Crystal; Space group; System; Method; Remark; Result
Tl2TeO3; P-1; -; hybrid DFT (HSE06); -; theoretical energy gap 3.14 eV
Li4Sr4Sb3As; P63/mmc; -; DFT (r2SCAN); -; formation energy -1.14 eV/atom
Ni5AlP; P4/mmm; -; DFT (r2SCAN); -; "modulus of rigidity (G) 99 GPa; elastic modulus (E) 254 GPa"
hP16-WB3; P63/mmc; compare: structure; BEEF-vdW against the same structure relaxed again; -; BEEF-vdW energy relative to the lower-energy structure reported in its trial 9 meV/atom
RbMg6AlGe3O13(OH)F; P-1; -; DFT (r2SCAN); -; theoretical energy gap 4.03 eV
ordered Hf0.25Zr0.75N; Pm-3m; -; DFT (PBEsol); -; formation energy -1.92 eV/atom
B7AsO12; P21/c; -; hybrid DFT (HSE06); -; theoretical energy gap 6.97 eV
MgHfAs2; R-3m; (10-14) surface; DFT (PBEsol); -; work function Φ 4.53 eV
Ti7Pt8InSi8; F-43m; -; DFT (r2SCAN); -; "modulus of rigidity (G) 57 GPa; elastic modulus (E) 154 GPa"
NbCoAl; Cmcm; -; DFT (r2SCAN); -; formation energy -0.37 eV/atom
Cs2K2Mg3F10; I4/mmm; -; hybrid DFT (HSE06); -; theoretical minimum direct energy gap 8.94 eV
Sr2CoVAsO3; P4/nmm; -; DFT (r2SCAN); the magnetic order is undecided; "max. atomic moment 1.35 μB; magnetization 0.00 T; absolute value of the spin polarization at E_F 0.00 %; E(lowest non-FM order) − E(FM) -1 meV per magnetic atom"